First-principles data

ZnMo6N6 (space group Fm-3m) by r2SCAN => total magnetic moment per atom 0.0 μB per atom
Cu1 Fe1 O5 Sc2 (space group P-6m2) by r2SCAN+U, without spin-orbit coupling, averaged at 300 K, over all directions => direction-averaged hole mass 3.87 mₑ
Al4 O32 Si13 (space group P1) by r2SCAN => ρ 2.40 g/cm3, formation energy with respect to competing phases 90 meV atom⁻¹, atomisation energy per atom 6.36 eV per atom
S5 Si2 (space group Cmcm) by r2SCAN+rVV10 => E_f -0.5 eV per atom
(130) B3 Co1 Hf1 Ta2 surface (space group Cmcm) by r2SCAN => surface energy per unit area 3.0 J/m2
Hf4 Pt1 Si5 (space group C2/m) by r2SCAN => ρ 10.72 g/cm3, formation energy with respect to competing phases 46 meV atom⁻¹, density of states at the Fermi level 0.28 per eV per atom
Mg1 O5 Pd1 Y2 (space group P2/c) by r2SCAN => theoretical E_gap 1.8 eV
Cr4 Cu1 S8 Sc1 (space group F-43m) by HSE06 fit to orders, Monte Carlo => T_C (HSE06, energy mapping) 106 K
Al2 Mo1 O6 (space group P42/mcm) by r2SCAN => total magnetic moment per atom 0.0 μB per atom
(001) Cr1 Gd1 Mn1 O6 Sr1 surface (space group P21) by r2SCAN+U (remark: may be polar) => surface energy per unit area 1.3 J/m2
Ru3 Si2 V1 (space group P4/nmm) by r2SCAN => total magnetic moment per atom 0.0 μB per atom
Ge7 Ru16 Ta2 V6 Zn1 (space group Fm-3m), double counting: fixed, bands: r2scan, kelvin: 600 by r2SCAN+DMFT at 600 K with a fixed double counting, paramagnetic => theoretical paramagnetic-phase band gap from dynamical mean-field theory 0.0 eV, largest screened local moment along one axis from paramagnetic DMFT 0.82 μB, largest equal-time local moment ⟨m_z²⟩^(1/2) from dynamical mean-field theory (DMFT) 1.92 μB
Ge1 W6 (space group Pmmm) by r2SCAN => E_f 0.2 eV per atom
Ag2 Ga1 Zr1 (space group Pmma) by r2SCAN => total magnetic moment per atom 0.0 μB per atom
Cu4 Fe1 Lu4 Mn3 O20 Sc4 (space group Pm) by r2SCAN+U => average volume per atom 13 Å^3/atom
Ni2ZrO4 (space group P2/c) by r2SCAN+U => theoretical E_gap 3.5 eV
Ga1 H2 Nb10 Sn7 V14 (space group Cmmm) by PBEsol => total magnetic moment per atom 0.0 μB per atom
Cl1 Co2 F3 (space group P-1) by r2SCAN+U+rVV10 => ρ 4.14 g/cm3, formation energy with respect to competing phases 34 meV atom⁻¹
Mn2Zn3Sb4 (space group P3m1) by r2SCAN+rVV10 => E_f 0.0 eV per atom
Co12 N3 Pt4 (space group I4/mmm) by r2SCAN => ρ 12.08 g/cm3, formation energy with respect to competing phases 70 meV atom⁻¹, atomisation energy per atom 4.97 eV per atom, density of states at the Fermi level 0.60 per eV per atom
Mn2 Ru3 Sn1 (space group P-3m1) by r2SCAN => average volume per atom 14 Å^3/atom
Al1 Cr2 Ru3 (space group P-3m1) by r2SCAN => maximum local moment m_max 2.15 μB, magnetisation μ_0M 0.00 T, absolute value of the spin polarization at E_F 0.00 %, min(E_non-FM) − E_FM -64 meV per magnetic atom
Bi2 Li1 (space group C2/m) by r2SCAN+rVV10 => theoretical E_gap 0.0 eV
Sb4 Sc3 Sr3 (space group P21/m) by r2SCAN (remark: the magnetic order is undecided) => total magnetic moment per atom 0.1 μB per atom